Calculated properties

| Crystal | System | Method | Remark | Result |
|---|---|---|---|---|
| reaction Ru(acac)(CO)2* → Ru(acac)(CO)* + CO* on Ru(10-15) | acac: acetylacetonate | harmonic transition-state theory on r²SCAN+rVV10//rev-vdW-DF2 | the same calculation in rev-vdW-DF2 missed its lab check on barriers; the barrier may be too low, as DFT didn't follow the whole path | log10 of the forward rate constant in s⁻¹ at 200 °C 9.4; log10 of the forward rate constant in s⁻¹ at 300 °C 9.7; log10 of the forward rate constant in s⁻¹ at 400 °C 9.9; log10 of the backward rate constant in site⁻¹ s⁻¹ at 300 °C and unit coverages 4.6 |
| reaction Al(CH3CH(CH2)CH3)2(Cp)* → Al(CH3CH(CH2)CH3)(Cp)* + CH3CH(CH2)CH3* on Al-terminated γ-TiAl(110) | - | harmonic transition-state theory on RPBE//rev-vdW-DF2 | the saddle has no imaginary mode on a rigid slab; the reactant is unbound in this method, so this means little | log10 of the forward rate constant in s⁻¹ at 200 °C 11.8; log10 of the forward rate constant in s⁻¹ at 300 °C 11.9; log10 of the forward rate constant in s⁻¹ at 400 °C 12.0 |
| Ir(cyclo[CCHCHCHCH])(cod)* dissociation on Ir(211) (yielding Ir(cod)* + cyclo[CCHCHCHCH]*) | cod: 1,5-cyclooctadiene | harmonic transition-state theory on RPBE//rev-vdW-DF2 | no saddle, and the path may rise further | log10 of the forward rate constant in s⁻¹ at 200 °C 7.6; log10 of the forward rate constant in s⁻¹ at 300 °C 8.5; log10 of the forward rate constant in s⁻¹ at 400 °C 9.1; log10 of the backward rate constant in site⁻¹ s⁻¹ at 300 °C and unit coverages 6.1 |
| carbon-depositing step COH* → OH* + C* on mixed aluminum/iridium-terminated IrAl(110) | - | harmonic transition-state theory on RPBE//rev-vdW-DF2 | - | log10 of the forward rate constant in s⁻¹ at 200 °C 1.6; log10 of the forward rate constant in s⁻¹ at 300 °C 3.6; log10 of the forward rate constant in s⁻¹ at 400 °C 4.9; log10 of the backward rate constant in site⁻¹ s⁻¹ at 300 °C and unit coverages 11.0 |
| reaction Rh(EtCp)(chd)* → Rh(cyclo[CH2CHCHCHCHCH])(EtCp)* + H* on Rh(211) | chd: 1,3-cyclohexadiene | harmonic transition-state theory on optB88-vdW//rev-vdW-DF2 | the same calculation in rev-vdW-DF2 missed its lab check on barriers; further bonds break past the saddle | log10 of the forward rate constant in s⁻¹ at 200 °C 7.9; log10 of the forward rate constant in s⁻¹ at 300 °C 8.8; log10 of the forward rate constant in s⁻¹ at 400 °C 9.5; log10 of the reaction probability per incident gas molecule at 300 °C 0.0 |
| surface reaction MoO(C₆H₆)_ads → MoO_ads + C₆H₆_ads over Mo(321) | - | harmonic transition-state theory on optB88-vdW//rev-vdW-DF2 | the same calculation in rev-vdW-DF2 missed its lab check on barriers; no saddle was found on the path | log10 of the forward rate constant in s⁻¹ at 200 °C 9.6; log10 of the forward rate constant in s⁻¹ at 300 °C 10.4; log10 of the forward rate constant in s⁻¹ at 400 °C 11.0; log10 of the backward rate constant in site⁻¹ s⁻¹ at 300 °C and unit coverages 11.6 |
| Ni–I bond cleavage in adsorbed NiI on Ni(111), leaving Ni* and I* | - | harmonic transition-state theory on rev-vdW-DF2 | this method missed its lab check on barriers | log10 of the forward rate constant in s⁻¹ at 200 °C 10.9; log10 of the forward rate constant in s⁻¹ at 300 °C 11.1; log10 of the forward rate constant in s⁻¹ at 400 °C 11.3; log10 of the backward rate constant in site⁻¹ s⁻¹ at 300 °C and unit coverages 11.7 |
| dissociation of adsorbed CH₂NH₂ into adsorbed CHNH₂ and adsorbed H on the Si-terminated (021) surface of C49-TiSi₂ (indexed with a < c < b) | - | harmonic transition-state theory on r²SCAN+rVV10//rev-vdW-DF2 | the same calculation in rev-vdW-DF2 missed its lab check on barriers | log10 of the forward rate constant in s⁻¹ at 200 °C -0.8; log10 of the forward rate constant in s⁻¹ at 300 °C 1.6; log10 of the forward rate constant in s⁻¹ at 400 °C 3.4; log10 of the backward rate constant in site⁻¹ s⁻¹ at 300 °C and unit coverages 4.6 |
| elementary step SiFCH₃* → CH₃* + SiF* over the Si termination of hexagonal MoSi₂(101̄1) | - | harmonic transition-state theory on rev-vdW-DF2 | this method missed its lab check on barriers | log10 of the forward rate constant in s⁻¹ at 200 °C 0.8; log10 of the forward rate constant in s⁻¹ at 300 °C 2.8; log10 of the forward rate constant in s⁻¹ at 400 °C 4.2; log10 of the backward rate constant in site⁻¹ s⁻¹ at 300 °C and unit coverages 1.8 |
| *SiH₂I₂ → *SiHI₂ + *H on t-WSi₂(112) (tetragonal phase, Si-terminated) | - | harmonic transition-state theory on RPBE//rev-vdW-DF2 | the reactant is unbound in this method, so this means little | log10 of the forward rate constant in s⁻¹ at 200 °C 10.1; log10 of the forward rate constant in s⁻¹ at 300 °C 10.5; log10 of the forward rate constant in s⁻¹ at 400 °C 10.8 |
| the reaction Al(C2H5)3* → Al(C2H5)2* + C2H5* on Al/Sc-terminated Al3Sc(111) precovered with 16.4 Al per nm² | 1.16 nm² cell | harmonic transition-state theory on rev-vdW-DF2 | this method missed its lab check on clean surfaces' barriers; the surface itself rearranges; an adsorbed state may be short-lived; may be too fast, as any rise to the separated fragments isn't counted | log10 of the forward rate constant in s⁻¹ at 200 °C 10.0; log10 of the forward rate constant in s⁻¹ at 300 °C 10.5; log10 of the forward rate constant in s⁻¹ at 400 °C 10.9 |
| the reaction CCCC* → CCC* + C* on Si-terminated CoSi2(111) | - | harmonic transition-state theory on rev-vdW-DF2 | this method missed its lab check on barriers; the surface itself rearranges; the saddle has no imaginary mode on a rigid slab | log10 of the forward rate constant in s⁻¹ at 200 °C -5.4; log10 of the forward rate constant in s⁻¹ at 300 °C -2.2; log10 of the forward rate constant in s⁻¹ at 400 °C 0.1; log10 of the backward rate constant in site⁻¹ s⁻¹ at 300 °C and unit coverages 9.2 |
| reaction Co(Cp)* + H* → Co* + CpH* on Al/Co-terminated CoAl(110) | - | harmonic transition-state theory on optB88-vdW//rev-vdW-DF2 | the same calculation in rev-vdW-DF2 missed its lab check on barriers; the saddle is only one stage's, and another may be higher; the barrier may be too low, as DFT didn't follow the whole path; DFT didn't follow the whole path | lg(k_f/s⁻¹) at 200 °C, site-normalised, unit coverages -9.1; lg(k_f/s⁻¹) at 300 °C, site-normalised, unit coverages -5.4; lg(k_f/s⁻¹) at 400 °C, site-normalised, unit coverages -2.8 |
| elementary step *OH → *H + *O on the Si-terminated (110) surface of Mo₃Si | - | harmonic transition-state theory on rev-vdW-DF2 | this method missed its lab check on barriers | log10 of the forward rate constant in s⁻¹ at 200 °C 3.3; log10 of the forward rate constant in s⁻¹ at 300 °C 4.9; log10 of the forward rate constant in s⁻¹ at 400 °C 6.0; log10 of the backward rate constant in site⁻¹ s⁻¹ at 300 °C and unit coverages 5.6 |
| dissociation step *Ni(CH₃)Cl → *NiCl + *CH₃ on the (110) facet of NiAl terminated by both Al and Ni | - | harmonic transition-state theory on r²SCAN+rVV10//rev-vdW-DF2 | the same calculation in rev-vdW-DF2 missed its lab check on barriers | log10 of the forward rate constant in s⁻¹ at 200 °C 6.2; log10 of the forward rate constant in s⁻¹ at 300 °C 7.3; log10 of the forward rate constant in s⁻¹ at 400 °C 8.0; log10 of the backward rate constant in site⁻¹ s⁻¹ at 300 °C and unit coverages 10.7 |
| H atom transfer from adsorbed CH₂CHCH₂ to the Si-terminated NiSi₂(111) surface, leaving CH₂CCH₂* | - | harmonic transition-state theory on optB88-vdW//rev-vdW-DF2 | the same calculation in rev-vdW-DF2 missed its lab check on barriers | log10 of the forward rate constant in s⁻¹ at 200 °C 0.1; log10 of the forward rate constant in s⁻¹ at 300 °C 2.5; log10 of the forward rate constant in s⁻¹ at 400 °C 4.2; log10 of the backward rate constant in site⁻¹ s⁻¹ at 300 °C and unit coverages 3.2 |
| CH₃CHCH* → CH₂CHCH* + H* on the Al-terminated θ-CuAl₂(001) surface | - | harmonic transition-state theory on r²SCAN+rVV10//rev-vdW-DF2 | the same calculation in rev-vdW-DF2 missed its lab check on barriers | log10 of the forward rate constant in s⁻¹ at 200 °C 0.8; log10 of the forward rate constant in s⁻¹ at 300 °C 2.9; log10 of the forward rate constant in s⁻¹ at 400 °C 4.4; log10 of the backward rate constant in site⁻¹ s⁻¹ at 300 °C and unit coverages 6.5 |
| Cl atom transfer from adsorbed Nb(CH₃)₂Cl to the Si-terminated NbSi₂(101̄2) surface, leaving Nb(CH₃)₂* | - | harmonic transition-state theory on RPBE//rev-vdW-DF2 | the surface itself rearranges | log10 of the forward rate constant in s⁻¹ at 200 °C 7.6; log10 of the forward rate constant in s⁻¹ at 300 °C 8.6; log10 of the forward rate constant in s⁻¹ at 400 °C 9.4 |
| loss of one F atom from adsorbed SiF₂ to the Si/Ti-terminated Ti₅Si₃(0001) surface, leaving SiF* and F* | - | harmonic transition-state theory on r²SCAN+rVV10//rev-vdW-DF2 | the same calculation in rev-vdW-DF2 missed its lab check on barriers; run without spin, with rev-vdW-DF2's change with spin added; the program warned about an electronic state; the barrier may be too low, as DFT didn't follow the whole path | log10 of the forward rate constant in s⁻¹ at 200 °C 6.8; log10 of the forward rate constant in s⁻¹ at 300 °C 8.1; log10 of the forward rate constant in s⁻¹ at 400 °C 8.9; log10 of the backward rate constant in site⁻¹ s⁻¹ at 300 °C and unit coverages 1.6; log10 of the reaction probability per incident gas molecule at 300 °C 0.0 |
| reaction Ta((CH3)3CN)(N(CH3)2)3(NH)* → Ta((CH3)3CN)(N(CH3)2)3* + NH* on N-terminated ε-TaN(10-11) | - | harmonic transition-state theory on RPBE//rev-vdW-DF2 | the saddle has no imaginary mode on a rigid slab; the barrier may be too low, as DFT didn't follow the whole path | log10 of the forward rate constant in s⁻¹ at 200 °C 8.8; log10 of the forward rate constant in s⁻¹ at 300 °C 9.3; log10 of the forward rate constant in s⁻¹ at 400 °C 9.7; log10 of the backward rate constant in site⁻¹ s⁻¹ at 300 °C and unit coverages 3.8 |
| reaction AlH(N(CH3)2)* → Al(N(CH3)2)* + H* on Al-terminated Al3Ta(110) | - | harmonic transition-state theory on r²SCAN+rVV10//rev-vdW-DF2 | the same calculation in rev-vdW-DF2 missed its lab check on barriers | log10 of the forward rate constant in s⁻¹ at 200 °C 3.6; log10 of the forward rate constant in s⁻¹ at 300 °C 5.2; log10 of the forward rate constant in s⁻¹ at 400 °C 6.4 |
| Al(N(CH₃)₂)2Cl* → Al(N(CH₃)₂)2* + Cl* on the Al/Rh-terminated RhAl(110) surface | - | harmonic transition-state theory on optB88-vdW//rev-vdW-DF2 | the same calculation in rev-vdW-DF2 missed its lab check on barriers | log10 of the forward rate constant in s⁻¹ at 200 °C 7.8; log10 of the forward rate constant in s⁻¹ at 300 °C 8.9; log10 of the forward rate constant in s⁻¹ at 400 °C 9.6; log10 of the backward rate constant in site⁻¹ s⁻¹ at 300 °C and unit coverages 10.9; log10 of the reaction probability per incident gas molecule at 300 °C 0.0 |
| loss of one H atom from adsorbed CH₂C to the Ni/Si-terminated NiSi(111) surface, leaving CHC* and H* | - | harmonic transition-state theory on optB88-vdW//rev-vdW-DF2 | the same calculation in rev-vdW-DF2 missed its lab check on barriers | log10 of the forward rate constant in s⁻¹ at 200 °C -1.7; log10 of the forward rate constant in s⁻¹ at 300 °C 1.0; log10 of the forward rate constant in s⁻¹ at 400 °C 2.9; log10 of the backward rate constant in site⁻¹ s⁻¹ at 300 °C and unit coverages 4.4 |
| CH₃CH(a) → CH₂CH(a) + H(a) on the Pt(111) facet | - | harmonic transition-state theory on rev-vdW-DF2 | this method missed its lab check on barriers | log10 of the forward rate constant in s⁻¹ at 200 °C 7.9; log10 of the forward rate constant in s⁻¹ at 300 °C 8.7; log10 of the forward rate constant in s⁻¹ at 400 °C 9.4; log10 of the backward rate constant in site⁻¹ s⁻¹ at 300 °C and unit coverages 6.0 |